{"formula": "CuAuBi2Te6", "sg": "Cm, no. 8", "case": "+2.4% uniaxial strain parallel to [001]", "xc": "PBEsol", "volume [Å³ per atom]": 32.6}
{"formula": "LaMnSiN", "sg": "P4/nmm, no. 129", "case": "spin polarisation off", "xc": "PBEsol", "volume [Å³ per atom]": 15.1}